First-principles data

r2SCAN+SOC predicts that the calcium bismuth oxide CaBi2O5 in Cmcm (remark: The undoped crystal's own electrons and holes change the coefficient by 10 μV/K or more up to 10²¹ per cm³ at 300 K, up to 10²¹ at 600 K and up to 10²¹ at 900 K, and the second set's often at heavier doping and lower temperature too. Those values, of which some even have their sign reversed, hang on the overlap, and on giving electrons and holes the same relaxation time. r2SCAN can close a real gap. HSE06 gives these bands no gap) has a undoped Seebeck coefficient with scattering by density of states (300 K) of 3 μV/K. HSE06+SOC predicts that BiInS2 in C2/c has a undoped Seebeck coefficient with scattering by density of states (300 K) of -2 μV/K, a undoped Seebeck coefficient with scattering by density of states (600 K) of -4 μV/K and a undoped Seebeck coefficient with scattering by density of states (900 K) of -6 μV/K. r2SCAN+SOC gives the strontium scandium tantalum sulfide Sr2ScTaS6 in P21/c (remark: The undoped crystal's own electrons and holes change the coefficient by 10 μV/K or more up to 10¹⁸ per cm³ at 900 K, and the second set's often at heavier doping and lower temperature too. Those values hang on the gap, and on giving electrons and holes the same relaxation time. r2SCAN usually makes a gap too narrow. HSE06 gives these bands a gap of 1.62 eV) a undoped Seebeck coefficient with scattering by density of states (600 K) of 18 μV/K. HSE06+SOC predicts that the bismuth gallium sulfide BiGaS3 in Ama2 has a undoped Seebeck coefficient with scattering by density of states (900 K) of -996 μV/K. HSE06+SOC gives PbSnTe2 in R3m a undoped Seebeck coefficient with scattering by density of states (900 K) of 9 μV/K. HSE06+SOC predicts that FeRuTe4 in P2/m has a undoped Seebeck coefficient with scattering by density of states (600 K) of 716 μV/K and a undoped Seebeck coefficient with scattering by density of states (900 K) of 504 μV/K. HSE06+SOC gives the strontium tin tantalum oxide SrSnTa2O7 in I-4m2 a undoped Seebeck coefficient with scattering by density of states (600 K) of -791 μV/K. HSE06+SOC gives BiAsS3 in Pnma a undoped Seebeck coefficient with scattering by density of states (600 K) of -1006 μV/K. r2SCAN+SOC gives the lithium strontium silicide LiSr2Si3 in Fddd (remark: The undoped crystal's own electrons and holes change the coefficient by 10 μV/K or more up to 10²⁰ per cm³ at 300 K, up to 10²⁰ at 600 K and up to 10²¹ at 900 K, and the second set's often at heavier doping and lower temperature too. Those values, of which some even have their sign reversed, hang on the gap, and on giving electrons and holes the same relaxation time. r2SCAN usually makes a gap too narrow) a undoped Seebeck coefficient with scattering by density of states (600 K) of 7 μV/K and a undoped Seebeck coefficient with scattering by density of states (900 K) of 5 μV/K. r2SCAN+SOC predicts that β-Zr2N2S (remark: The undoped crystal's own electrons and holes change the coefficient by 10 μV/K or more up to 10¹⁸ per cm³ at 900 K, and the second set's often at heavier doping and lower temperature too. Those values hang on the gap, and on giving electrons and holes the same relaxation time. r2SCAN usually makes a gap too narrow. HSE06 gives these bands a gap of 1.43 eV) has a undoped Seebeck coefficient with scattering by density of states (900 K) of 81 μV/K. r2SCAN+SOC gives the magnesium rhodium aluminum boride Mg2Rh5AlB2 in P4/mbm (remark: The undoped crystal's own electrons and holes change the coefficient by 10 μV/K or more up to 10²¹ per cm³ at 300 K, up to 10²¹ at 600 K and up to 10²¹ at 900 K, and the second set's often at heavier doping and lower temperature too. Those values hang on the overlap, and on giving electrons and holes the same relaxation time. r2SCAN can close a real gap) a undoped Seebeck coefficient with scattering by density of states (300 K) of 6 μV/K. HSE06+SOC gives the palladium copper nitride PdCu3N in Pm-3m a undoped Seebeck coefficient with scattering by density of states (300 K) of 5 μV/K, a undoped Seebeck coefficient with scattering by density of states (600 K) of -11 μV/K and a undoped Seebeck coefficient with scattering by density of states (900 K) of -21 μV/K.